Q: What does r2SCAN+rVV10 give for Pt(MeCp)Me3 adsorbed on bare Pt(111) (molecular adsorption, coverage 0.94 nm⁻²) (remark: partly dissociated, with a bond stretched by over 18%)?
A: The min. d(C–Pt), adsorbate C to surface Pt is 2.11 Å, the largest adsorption-induced change in Pt-C bond length is 0.420 Å, the largest C-C bond length change, adsorbed minus free molecule is 0.101 Å and the largest adsorption-induced change in C-H bond length is 0.025 Å.

Q: What does RPBE ΔSCF on r2SCAN+rVV10 geometries give for a Cl atom (bonded to Ti, and to Mo of the surface) of intact adsorbed TiCl4 on Mo(110) slab with a p(2×1) array of O adatoms in threefold-coordinated hollows (½ monolayer) (adsorbate coverage of 0.89 per nm²) (remark: not checked against measurements; partly dissociated, with a bond stretched by over 18%; at best metastable, as a reacted form is lower)?
A: The Cl 2p3/2 core-level shift (CLS) from Cl bound to Ti in gas-phase TiCl₄ after conversion to the vacuum scale by adding the adsorbate-free surface's work function is -2.18 eV.

Task: estimate the HSE06-D3(BJ)//r2SCAN+rVV10 result for the reaction [C4H9S]* + Hf(NMe2)4 → NMe2* + [C4H9S]Hf(NMe2)3 (Hf(NMe2)4 = tetrakis(dimethylamido)hafnium) at a full inhibitor layer of butanethiol (bound by BuSH + OH* → C4H9S* + H2O; 4.1 per nm²), less one molecule per cell, on OH-terminated a-MoO₃ (4.1 OH/nm²) as a model for molybdenum native oxide (in-plane cell area 1.46 nm²) (remark: not checked against measurements; in the adsorbed product the ligand only bridges to the surface; one patch of a glass that a learned potential made).
Answer: energy change of reaction from isolated reactants to adsorbed products -0.07 eV

Q: What does r2SCAN give for Sc/P co-substituted HfO₂ (monoclinic, P21/c) with cation fractions of 9.38% and 9.38%, respectively (relaxed lattice parameters and positions (zero stress), one Hf₂₆Sc₃P₃O₆₄ SQS, no configurational averaging) (remark: not checked against measurements)?
A: The shortest edge length of the pseudo-cubic unit cell is 5.106 Å, the intermediate pseudocubic lattice parameter is 5.130 Å and the long-axis lattice parameter of the pseudocubic cell is 5.335 Å.

Task: estimate the DLPNO-CCSD(T)/CBS//B3LYP-D4 plus ωB97M-V/SMD solvation result for the Si–Si bond-breaking reaction between HCl and the silicon model molecule SiH₃-SiH₃ in H2O solution (3 additional explicit water molecules, 1 M preassociated etchant, direct pathway without adduct formation) (remark: this method missed its lab check; a structure keeps a stray imaginary mode).
Answer: relative Gibbs energy of the post-reaction complex (25 °C, separated reactants as zero) -42.0 kJ/mol

Q: What does r2SCAN + transition-state theory with a kT/h prefactor give for O vacancy in the vicinity of the a-InGaZnO₄/a-SiO₂ interface (model no. 2) (2.1 Å into the amorphous InGaZnO4 from interface 2, total charge +2, reaction: H in the O vacancy + H on a nearby anion → the vacancy + H2) (remark: one path at one site in one model; not checked against measurements)?
A: The order of magnitude, log10(k/s⁻¹), of the forward rate with zero-point vibrational energy correction at 125 °C is 2.5 and the order of magnitude, log10(k/s⁻¹), of the forward rate with zero-point vibrational energy correction at 400 °C is 7.0.

Task: estimate the transition-state theory on HSE06-D3(BJ)//r2SCAN+rVV10 result for tetrakis(dimethylamido)hafnium adsorbed on a full inhibitor layer of 2,2,6,6-tetramethyl-3,5-heptanedione (enol) (bound by Hthd + OH* → C11H19O2* + H2O; 1.4 per nm²) on amorphous SiO2 with 4.1 OH per nm² (1.45 nm² cell, gas at 10 Pa) (remark: not checked against measurements; one patch of a glass that a learned potential made; the reference layer relaxed to a lower form; the slab has a lower form; with estimated vibrations).
Answer: log10 of the equilibrium fractional coverage of the molecular (non-dissociated) precursor state at 250 °C, ignoring its reactions -7.5

Task: estimate the ωB97M-V//PBE0-D3(BJ) result for gaseous Rh(thd)(C2H4)2 (thd: 2,2,6,6-tetramethyl-3,5-heptanedionato).
Answer: ground-state spin multiplicity (2S+1) 1